DFT results

1. SrZnIn2Sn [I4mm]: the bands' velocities (r2SCAN, with PBEsol's spin-orbit correction) plasma energy ħω_p calculated with r2SCAN, including any SOC shift 3.71 eV
2. CrVO4-type VPO4 [Cmcm], temperature: 600: Boltzmann equation in the hybrid HSE06 (remark: without scattering by spins) average lattice thermal conductivity at 600 K from the Boltzmann transport equation (HSE06) 9.78 W/(m·K), smallest principal value of the HSE06 BTE lattice thermal conductivity tensor at 600 K 8.78 W/(m·K), HSE06 Boltzmann-transport lattice thermal conductivity anisotropy (highest/lowest direction) at 600 K 1.32